Computed values

trigonal Be3Hg2ZnS6 (P3m1, no. 156) by HISS+SOC → volume 18.5 Å³ per atom